First-principles data

optPBE-vdW run on tetragonal Rh4YLa2Sb3 in No. 115, neutral Rh antisite on the Sb site (RhSb) (5-fold site), 30-atom cell, from the pure elements (remark: doubtful: it includes the strain energy of another functional's geometry) finished: defect formation energy = 1.44 eV
rev-vdW-DF2 run on hexagonal Ru3Sc3Ge2Si in No. 189, neutral Ru vacancy (VRu), 27-atom cell, from the pure elements (remark: doubtful: it includes the strain energy of another functional's geometry) finished: defect formation energy = 2.23 eV
MACE-MPA-0 (machine-learned potential) run on K3TiNb2O9 in P-3m1, neutral K vacancy (site 2 of 2), 30-atom cell, from the pure elements finished: defect formation energy = 4.33 eV
hybrid DFT (HSE06) run on monoclinic VHf6C7 in No. 12, neutral C vacancy (Vac_C) (site 4 of 4), 42-atom cell, from the pure elements (remark: doubtful: it includes the strain energy of another functional's geometry) finished: defect formation energy = -0.68 eV
DFT (PBEsol) run on tetragonal Sn2Ru2Mg in No. 127, neutral Ru vacancy (VRu), 30-atom cell, from the pure elements finished: defect formation energy = 0.16 eV
DFT (r2SCAN) run on BeAgVO4 in I-4, neutral Ag vacancy, 35-atom cell, from the pure elements finished: defect formation energy = 1.31 eV
r2SCAN+D3(BJ) run on orthorhombic VW3S6Se2 in No. 44, neutral Se antisite on the W site (Se_W) (next to 6 S), 24-atom cell, from the pure elements finished: defect formation energy = 5.15 eV
DFT (r2SCAN) run on hexagonal Ir3Sc5 in No. 193, neutral Sc vacancy (VSc) (8-fold site), 32-atom cell, Ir-rich finished: defect formation energy = 0.60 eV
DFT (r2SCAN) run on cubic In7Ni3 in No. 229, neutral In self-interstitial (In_i), 40-atom cell, Ni-rich finished: defect formation energy = 2.15 eV
WC run on monoclinic Al2Ga4N3P3 in No. 3, neutral P vacancy (VP) (next to 2 Al and 2 Ga), 24-atom cell, from the pure elements (remark: doubtful: it includes the strain energy of another functional's geometry) finished: defect formation energy = 1.32 eV
r2SCAN+rVV10 run on orthorhombic Ni4Pt2FeMn in No. 25, neutral Pt antisite on the Ni site (PtNi) (site 1 of 4), 32-atom cell, from the pure elements (remark: doubtful: it includes the strain energy of another functional's geometry) finished: defect formation energy = -0.11 eV
r2SCAN-L run on Mg2Pt9Ga in P4/mmm, neutral Pt vacancy (site 3 of 4), 24-atom cell, from the pure elements (remark: doubtful: it includes the strain energy of another functional's geometry) finished: defect formation energy = 1.58 eV